Within a mean-field microkinetic model on optB88-vdW//rev-vdW-DF2 (worse than guessing on published processes), thermal ALD of molybdenum by successive exposures of Mo(110) to cyclopentadienylmolybdenum dicarbonyl nitrosyl, O2 and H2 (doses: 10 Pa for 2 s then 100 Pa for 10 s then 100 Pa for 10 s, with 5 s purges) (remark: this model missed its lab check; the model has no sink for the precursor's carbon, so any that stays limits growth; saturation is unsure, as dense layers rebuild the surface; self-limited growth) is found to have a net Mo growth per cycle (400 °C) of 2.4 atoms/nm².